Computed values

Formula & Space group & Functional & Formation energy [eV per atom] \\
\hline
Au2AgIn & P4/mmm & PBEsol & -0.1 \\